InF₃ + SiH₂Cl₂ → InHF₂ + SiHCl₂F (gas-phase ligand exchange) was studied in transition-state theory with Eckart tunneling on PBE0-D3(BJ)//ωB97X-D3(BJ) (remark: not checked against measurements; overstated, as the saddle lies below the reactants), where its decadic logarithm of the reaction rate constant in cm³ per molecule per second at 100 °C in the high-pressure limit equals -13.1, its decadic logarithm of the reaction rate constant in cm³ per molecule per second at 200 °C in the high-pressure limit equals -13.4, its decadic logarithm of the reaction rate constant in cm³ per molecule per second at 300 °C in the high-pressure limit equals -13.6 and its decadic logarithm of the reaction rate constant in cm³ per molecule per second at 400 °C in the high-pressure limit equals -13.7.

surface decomposition of CHCHN* to C₂H₂* + N* on the Al termination of Ni₂Al₃(101̄1) was studied in r²SCAN+rVV10//rev-vdW-DF2 (remark: not checked against measurements), where its energy of reaction with all species adsorbed separately equals -1.25 eV.

Within PBEsol on HSE06 geometries, an O vacancy (charge 0; 1.1 Å into the amorphous HfO2 from the SiO2/HfO2 interface nearest the channel's upper face; nearest its centre are Hf at 2.0 Å, Hf at 2.1 Å and Hf at 2.2 Å) in a stack of HfO₂ on SiO₂/Si(001) (remark: atoms' shifts narrowly missed their lab check; one small model of the interface) is found to have an initial-state ΔBE(O 1s) due to the defect (single atom, higher ΔBE of 2 site types 2.8 Å from defect center) of 0.10 eV, a defect-induced initial-state O 1s core-level shift for one atom 2.9 Å from the defect center of 0.08 eV, a defect-induced initial-state O 1s core-level shift for one atom 3.0 Å from the defect center of 0.09 eV, a defect-induced initial-state O 1s core-level shift for one atom 3.1 Å from the defect center of 0.10 eV, an initial-state ΔBE(O 1s) due to the defect (avg. of 3 atoms, 3.3 Å from defect center) of 0.03 eV and a defect-induced initial-state Hf 4f core-level shift for one atom 3.4 Å from the defect center of 0.00 eV.

polar orthorhombic ZrO₂ (space group Pca2_1) with 6.25% of the cations replaced by Sc and 3.12% of the anions replaced by H (stress-free, one quasi-random Zr30Sc2O62H2 cell, uniform polarization reversal with the polar and spacer layers swapping roles) was studied in r²SCAN+rVV10 (remark: not checked against measurements), where its total energy change on polarization reversal with the dopant configuration frozen equals 20.0 meV per formula unit and its ½ΔP on switching, c-axis component equals 52.0 μC/cm².

The band of the wag of CH2 bonded to C and N (mixed with the umbrella of CH3 bonded to C; 2 modes per cell) at the reacting site before the step O-H* + O-SiH2(NEt2)* → (O)2SiH2* + HNEt2 (earlier: SiH2(NEt2)2 binds at O-H and loses NEt2 as HNEt2) on amorphous InGaZnO₄ with a surface OH density of 6.9 nm⁻² (1.2 nm² cell) was studied in r²SCAN+rVV10 (remark: such values missed their lab check in r2SCAN+rVV10; one small patch, and a learned potential made the glass), where its minimum harmonic wavenumber among the band's modes equals 1368 1/cm and its harmonic frequency ω of the band's highest-frequency mode equals 1399 1/cm.

N_O near the a-Al₂O₃/a-InGaZnO₄ interface (1.8 Å into the amorphous InGaZnO4 from interface 2, at a site bonded to 2 In + 2 Zn) was studied in HSE06 (remark: one site in one model; a metastable level; this method missed its lab check; includes rebonding), where its Franck–Condon (vertical) transition level from charge 0 to -1, above Ev of a-InGaZnO₄ equals 3.23 eV, its relaxation energy after the vertical transition from charge 0 to -1 equals 1.62 eV, its Franck–Condon (vertical) transition level from charge -1 to 0, above Ev of a-InGaZnO₄ equals 0.34 eV, its relaxation energy after the vertical transition from charge -1 to 0 equals 1.27 eV and its configuration-coordinate difference ΔQ between the 0 and -1 charge states equals 6.7 amu^½ Å.

Within transition-state theory on HSE06-D3(BJ)//r²SCAN+rVV10 with a ωB97M-V cluster correction, the reaction O-AlEt2* + H2 → O-AlHEt* + C2H6 (co-reactant's ligand exchange; following O-H* + AlEt3 → O-AlEt2* + C2H6; the grafted Al is bonded to one O and one OH of the surface) on α-cristobalite SiO₂(101) surface with 4.9 single silanol groups/nm² (1.63 nm² cell) (remark: r2SCAN+rVV10 missed its lab check on barriers) is found to have a log10 reaction rate (s⁻¹ per free site, from the gas, 1 Torr, 100 °C) of -18.7, a log10 reaction rate (s⁻¹ per free site, from the gas, 1 Torr, 200 °C) of -13.7, a log10 reaction rate (s⁻¹ per free site, from the gas, 1 Torr, 300 °C) of -10.4 and a log10 reaction rate (s⁻¹ per free site, from the gas, 1 Torr, 400 °C) of -8.1.

Within rev-vdW-DF2, the reaction H2* → 2 H* on Ru(10-15) precovered with 2.4 Me-amd per nm² (1.69 nm² cell, Me-amd: N,N'-dimethylacetamidinate) (remark: not checked against measurements; an adsorbed state may be short-lived; it may split as it lands) is found to have an energy of reaction with all species adsorbed separately of -0.74 eV.

Within HSE06-D3(BJ)//r²SCAN+rVV10, a neutral In atom on Si's site in clean Si(001)-2×1 surface, top layer P (2.36 nm² cell) (remark: its electronic state is in doubt; its k-points omit Γ, so the gap may be too wide) is found to have a theoretical surface-state-inclusive gap of the thin slab with indium in the second atomic layer of 0.54 eV, a highest occupied level of the slab with In in the second atomic layer, relative to vacuum of -6.00 eV, an E_LUMO − E_vac of the slab with In in atomic layer 2 of -5.46 eV, a theoretical gap of the thin slab with its surface states (with In in the third atomic layer (between the dimer rows)) of 0.18 eV, a highest occupied level of the slab (with In in the third atomic layer (between the dimer rows), relative to vacuum) of -5.97 eV and a lowest unoccupied level of the slab (with In in the third atomic layer (between the dimer rows), relative to vacuum) of -5.79 eV.

Within r²SCAN on HSE06 geometries, Se on Si's site next to interstitial Ni in diamond cubic Si (space group Fd-3m) (charge +1, spin 1/2, about Cs symmetry, nucleus: Si with 4 Si at 2.35 to 2.36 Å, 9.17 Å from the atom with the most spin) (remark: probably depends on the cell's size) is found to have a Voronoi atomic spin population ρ of 0.011 electrons.

Be on Ga's site next to a vacancy of O in beta-Ga2O3 (space group C2/m) (charge 0, spin 1/2, on the Ga site with 4 O at a mean 1.84 Å and the O site with 3 Ga at a mean 1.91 Å, about Cs symmetry, nucleus: O with 4 Ga at 1.88 to 2.07 Å, 2.06 Å from the atom with the most spin) was studied in HSE06 (remark: this charge is never the stable one), where its isotropic ¹⁷O HFCC equals -144 MHz, its axial component of the ¹⁷O hyperfine tensor, (A∥ − A_iso)/2 equals -9.64 MHz, its electric quadrupole interaction constant eQV_zz/h of O-17 equals -2.54 MHz, its η_EFG equals 0.16, its Voronoi atomic spin population ρ equals 0.077 electrons and its s-projected spin magnetization within the atom's PAW sphere equals 0.016 electrons.

WF₆ + GeH₄ → WHF₅ + GeH₃F (gas-phase ligand exchange) was studied in ωB97M-V//ωB97X-D3(BJ) (remark: not checked against measurements), where its enthalpy barrier at 298 K with respect to the free reactants on the singlet potential energy surface equals 138.5 kJ mol⁻¹.

Tc on Al's site in α-Al2O3 (space group R-3c) (in its lowest form at each charge) was studied in DD-r²SCAN (remark: not checked against measurements), where its (0/−) CTL above the VBM equals 6.63 eV, its linear pressure coefficient of ε(0/-1) − E_VBM equals 12 meV/GPa and its ∂(E_CBM − ε(0/-1))/∂P equals 38 meV/GPa.

an O vacancy near the interface of orthorhombic HfO2(100) on amorphous Al2O3 (0.8 Å into the orthorhombic HfO2 from interface 1, at a site bonded to 1 Al + 2 Hf) was studied in TASK (remark: one site in one model; shallow levels aren't counted; a charge that is stable in HSE06 wasn't tried in r2SCAN), where its equilibrium defect charge state for EF at the orthorhombic HfO₂ VBM equals 2 e and its thermodynamically stable charge state at EF = E_CBM of orthorhombic HfO₂ equals -2 e.

Within PBEsol on rescaled r²SCAN geometries, a freestanding 1.17-nm-thick (001)-oriented thin film of TaAs (space group I4₁md, #109) (8 atomic layers, unlike faces with the top one Ta-terminated, with 8.4 N atoms/nm² adsorbed in an ordered layer on the top face, 300 K, current along the more conductive in-plane <100> axis) (remark: not checked against measurements) is found to have a width-normalized ballistic conductance at ΔEF = -0.2 eV of 7.04 G₀/nm, a width-normalized ballistic conductance at ΔEF = -0.1 eV of 7.55 G₀/nm, a width-normalized ballistic conductance at ΔEF = +0.1 eV of 4.11 G₀/nm and a width-normalized ballistic conductance at ΔEF = +0.2 eV of 3.42 G₀/nm.

Within LAK ΔSCF on r²SCAN geometries, an O atom (neighbours Zn at 2.06 Å (which has 4 O), In at 2.12 Å (5 O), In at 2.17 Å (6 O), In at 2.37 Å (6 O)) in amorphous InZnO_x (In/Zn = 2/1) (defect-free, quenched sample 6) (remark: not checked against measurements; a learned potential made the glass) is found to have an O 1s chemical shift in binding energy, referenced to the average of all O sites in the defect-free film of -0.42 eV.

The C-Si pair (CO–SiHf) in ZrHfO₄ (space group Pc, #7) (polar orthorhombic phase, Hf and Zr in alternate (001) planes, charge -1, spin 1/2, on the O site with 2 Hf and 2 Zr at a mean 2.19 Å, about C1 symmetry, nucleus: O with 2 Hf at 2.07 to 2.12 Å and 1 Zr at 2.14 Å, 4.39 Å from the atom with the most spin) was studied in HSE06 (remark: this charge is never the stable one), where its site-projected net spin of p character (PAW sphere) equals 0.011 electrons.

Within harmonic transition-state theory on optB88-vdW//rev-vdW-DF2, the reaction Ir(CH2CHCHCH2)(Cp)* → Ir(cyclo[CCHCHCHCH])(CH2CHCHCH2)* + H* on Ir(211) precovered with 5.5 H per nm² (1.82 nm² cell) (remark: the same calculation in rev-vdW-DF2 missed its lab check on clean surfaces' barriers; may be too fast, as any rise to the separated fragments isn't counted) is found to have a log10 of the forward rate coefficient in s⁻¹ at 200 °C of 4.5, a log10 of the forward rate coefficient in s⁻¹ at 300 °C of 5.8, a log10 of the forward rate coefficient in s⁻¹ at 400 °C of 6.7 and a log10 of the reactive sticking probability at 300 °C, assuming no blocking by the layer of 0.0.

Within PBE0-D3(BJ)//ωB97X-D3(BJ), the gas-phase protolysis TaH2F3 + H2 → TaH3F2 + HF (remark: the same calculation in ωB97M-V missed its lab check on activation energies; the saddle lies below the separated products) is found to have an enthalpy barrier at 298 K with respect to the free reactants on the singlet potential energy surface of 127.3 kJ mol⁻¹.

an interface-adjacent O interstitial in the SiO₂/GaN(11̄00) heterostructure (0.5 Å into the amorphous SiO2 from interface 1, bonded to 2 Si at charge 0, bonded to 2 Si at charge -2) was studied in HSE06 (remark: one site in one model; a metastable level; the defect moves or rebonds away from this site; not converged with the cell's size; this method missed its lab check; includes rebonding), where its configuration-coordinate difference ΔQ between the -1 and -2 charge states equals 7.8 amu^½ Å.

The reaction Ni* + Cl* + H2(g) → NiH* + HCl(g) at the added Ni atom (originally bonded to 4 Cl) on NiCl2(10-14) with one added NiCl2 unit (1.44 nm² cell) was studied in r²SCAN+rVV10 (remark: not checked against measurements; another spin state is close in energy), where its ΔE_rxn for the ligand-uptake step equals 1.38 eV.

Zr diffusion via vacancies in MoC (space group P6̄m2, #187) (on Mo's site, paired with a vacancy of Mo, rich limits set by the pure elements or spontaneous vacancies, ignoring other compounds) was studied in RPBE on r²SCAN geometries (remark: the same calculation in r2SCAN missed its lab check; diffusion in real samples may be far faster), where its activation energy of diffusion with equilibrium vacancies, Mo-rich equals 8.05 eV and its activation energy of diffusion with equilibrium vacancies, C-rich equals 7.68 eV.

Within HSE06, Na on Mg's site in MgZnO2 (space group Pmc21) (an ordered alloy) (remark: not checked against measurements) is found to have a ZPL of the conduction-band-to-defect transition (initial charge state 0) of 3.17 eV, an E_rel (e⁻ capture at q = 0) of 0.80 eV, a ⟨ħω⟩ (e⁻ capture, initial q = 0) of 54 meV, a lower-bound Huang-Rhys factor for capture of an electron by the defect with charge 0 of 14.9, a classical barrier for nonradiative electron capture in the 0 charge state of 1.74 eV and an Eem (radiative e⁻ capture, initial charge 0) of 2.37 eV.

a freestanding HfO₂ membrane with (010) faces and 2 cation layers, derived from the polar oIII polymorph (Pca2_1) (polar axis c, with 2 × (O replaced by 2 F) on each face per 26 Å² cell) was studied in HSE06 on r²SCAN+rVV10 geometries (remark: not checked against measurements; the bare film is only metastable; it may have no barrier to the lower form; only metastable), where its reaction energy relative to the bare film per O replaced by 2 F, consuming HF and releasing H₂O (negative if favorable) equals -2.176 eV and its ΔIP vs. bare film (bulk VBM reference, mean of both surfaces) equals 2.66 eV.